H-adsorbed Pd(111) (θ = 7.6 H/nm², initially adsorbate-free surface), in-plane supercell area: 0.79 nm2 / r2SCAN+rVV10 (remark: from a provisional projection; its electronic state is in doubt; r2SCAN+rVV10's magnetism here may be an artefact) / mean ICOHP of the intact Pd–Pd back bonds before modification, for surface Pd bonded to 1 H of the added atoms: -0.91 eV / final-state average ICOHP of the unbroken back bonds to Pd of surface Pd atoms having 1 added H neighbours: -0.85 eV